According to r²SCAN, an O atom (bonded to 2 In, 1 Ga and 1 Zn at 1.84 to 2.27 Å) in In-Ga-Zn oxide (amorphous, 5:1:6 metal atomic ratio) (defect-free, quenched sample 3) (remark: such values missed their lab check; a learned potential made the glass) has a quadrupole coupling C_Q of ¹⁷O of 2.54 MHz and a field-gradient asymmetry η of 0.63. At the r²SCAN level, Th at the coincidence interface of Ir(111) with Ti(0001) (one solute atom per 1.02 nm², matched at 16:13 surface cells, rotated by 13.9°, Ti strained by 2.7% and 2.7%) (remark: not checked against measurements; an idealized interface, with no sites tried inside the Ti; the interface's composition is only metastable; a lower structure may exist) shows a segregation energy from a substitutional site in bulk Ir (negative if bound) (most stable site) of -0.90 eV. At the RPBE//rev-vdW-DF2 level, the conversion of Ti(CH3CH(CH2)CH3)F3* to TiF3* plus CH3CH(CH2)CH3* on the Al3Ti(110) slab terminated by aluminum (remark: this method puts whole depositions too far uphill) shows a reaction energy (each species adsorbed separately) of 0.32 eV. According to RPBE//r2SCAN+rVV10, an inhibitor layer of benzotriazole (bound by benzotriazole → C6H5N3*) on bare Ru(0001) (1.57 nm² cell) (remark: r2SCAN+rVV10 missed its lab check on layers' densities and losses) has a reaction energy per added molecule (from 0 to 0.6 per nm²) of -1.59 eV, a reaction energy per added molecule (from 0.6 to 1.3 per nm²) of -1.04 eV, a reaction energy per added molecule (from 1.3 to 1.9 per nm²) of -0.53 eV and a reaction energy per added molecule (from 1.9 to 2.5 per nm²) of -0.56 eV. According to r2SCAN + Boltzmann transport with a constant mean free path, Hf2Ga3 [Fdd2] (r2SCAN structure, axes c < a < b) (remark: this method missed its lab check) has an ordinary weak-field Hall coefficient at 295 K (negative if electron-like) (field along a) of 3.23 ×10⁻¹⁰ m³/C, an ordinary weak-field Hall coefficient at 295 K (negative if electron-like) (field along b) of 0.882 ×10⁻¹⁰ m³/C, an ordinary weak-field Hall coefficient at 295 K (negative if electron-like) (field along c) of 8.73 ×10⁻¹⁰ m³/C and an ordinary weak-field Hall coefficient at 295 K (negative if electron-like) (averaged over directions) of 4.28 ×10⁻¹⁰ m³/C. According to r2SCAN+rVV10//rev-vdW-DF2, the reaction NH3* + O* → NH2* + OH* on Si-terminated NiSi2(111) (remark: not checked against measurements) has a reaction energy (each species adsorbed separately) of -1.22 eV. At the rev-vdW-DF2 level, IrCp adsorbed on Ir(111) precovered with 5.8 O per nm² (1.03 nm² cell) shows a shortest bond from adsorbate Ir to surface Ir of 2.53 Å, a longest Ir-C bond length within the adsorbate of 2.22 Å and a C-C bond length within the adsorbate of 1.44 Å. At the ωB97M-V//PBE0-D3(BJ) level, the gas-phase reaction Si5H12 + HF → Si(SiH3)3F + SiH4 (remark: not checked against measurements) shows a reaction enthalpy at 298 K of -89.5 kJ/mol, a Gibbs energy of reaction at 298 K and 1 bar of -91 kJ/mol, a Gibbs energy of reaction at 500 K and 1 bar of -95 kJ/mol and a Gibbs energy of reaction at 700 K and 1 bar of -98 kJ/mol. According to r2SCAN+SOC, TaCr2 [Fd-3m] (r2SCAN structure) has a product ρλ of resistivity and mean free path (constant mean free path) of 10.4 ×10⁻¹⁶ Ω m². At the transition-state theory on rev-vdW-DF2//r2SCAN+rVV10 level, the reaction [C5H13O2Si]* + Ru(tmm)(CO)3 → [C5H13O2Si]Ru(tmm)(CO)2* + CO (Ru(tmm)(CO)3 = tricarbonyl(trimethylenemethane)ruthenium) at a full inhibitor layer of trimethoxy(propyl)silane (bound by Si(nPr)(OMe)3 + H* → SiC5H13O2* + CH4O; 2.8 per nm²), less one molecule per cell, on a-SiO2 (4.1 OH/nm²) (1.45 nm² cell, gas at 10 Pa) (remark: not checked against measurements; an unconfirmed saddle; one patch of a glass that a learned potential made; the slab has a lower form; with estimated vibrations) shows a log10 of the net rate per site in s⁻¹, ignoring competing reactions (150 °C) of -18.0, a log10 of the net rate per site in s⁻¹, ignoring competing reactions (250 °C) of -14.8 and a log10 of the net rate per site in s⁻¹, ignoring competing reactions (350 °C) of -12.7. At the optB88-vdW//rev-vdW-DF2 level, the surface reaction CH3NHC* → CH2NHC* + H* on the Ni-terminated δ-Ni2Si(100) surface (axes b < a < c) (remark: not checked against measurements) shows a reaction energy (each species adsorbed separately) of 0.65 eV. According to r²SCAN, a Zn atom (neighbours O at 1.88 and 1.98 Å; H at 1.60 Å; nearest metal In at 2.74 Å; 1.6 Å from the defect) at an O vacancy holding one H (charge 0; as H on metal; the missing O was bonded to 2 In, 1 Ga and 1 Zn; nearest metals Zn at 1.6 Å, In at 2.1 Å, In at 2.7 Å, Ga at 3.2 Å and Zn at 3.5 Å) in InGaZnO4 in a low-density amorphous state at 5.53 g/cm³ (remark: a learned potential made the glass; this form is never the stable one in HSE06) has a net s spin on the atom (in its PAW sphere) of -0.012 electrons, a net p spin on the atom (in its PAW sphere) of 0.018 electrons and a net d spin on the atom (in its PAW sphere) of 0.049 electrons.